Calculated properties

r2SCAN run on MgB12C2 (C2/c) finished: [101] hole mass = 0.26 m_e, mh* along b = 2.0 m_e, [10−1] hole mass = 4.0 m_e
r2SCAN run on Sr4Al3Sn (Pmm2) finished: total spin magnetization with SOC = 0.59 μB per formula unit